{"formula": "single interstitial Co atom in a-In2O3", "case": "total cell charge -1, mean over cells of the lowest-energy site", "xc": "r²SCAN", "remark": "a learned potential made the glass; charge or spin leaves the guest in some cells", "Bader charge of Co [e]": 0.85, "net spin moment [μB]": 2}
{"formula": "hexagonal N6Ta5", "sg": "No. 193", "case": "Co in an interstitial position", "xc": "r²SCAN", "Bader charge of Co [e]": 0.89, "magnetic moment of Co [μB]": 1.86, "relaxation volume [Å³]": 4.3, "shortest Co-N distance [Å]": 2.08}
{"formula": "Co(0001) (clean surface)", "case": "surface Co atom (bonded to 9 Co, and to Cl and Ta of the adsorbate; 0.1 Å above the adsorbate-free surface's top heavy atom; one of 2 alike) beside intact adsorbed TaCl5, surface coverage 1.19 nm⁻²", "xc": "r²SCAN on r²SCAN+rVV10 geometries", "Bader charge of Co (ground state) [e]": 0.03, "Bader charge of Co (with the core hole, counting its charge) [e]": -0.05, "local spin moment of Co (ground state) [μB]": 1.70, "local spin moment of Co (with the core hole) [μB]": 0.42}